When Cr2TaMoC4 (Pmm2) (-0.75% strain applied along the [010] axis) is calculated with DFT-r2SCAN, the mean atomic volume is 10 Å3/atom.
When Ca4Zn2N2BiSb (P4/mmm) is calculated with TM, the mean atomic volume is 20 Å3/atom.